| Crystal | Space group | Method | Result |
|---|---|---|---|
| trigonal Mo<sub>2</sub>FeCsO<sub>8</sub> | P-3 | r2SCAN+U and HSE06 | highest polar longitudinal frequency 964 cm-1 |
| monoclinic CdGeAsP | Cc | r2SCAN meta-GGA | static dielectric constant 14.9 |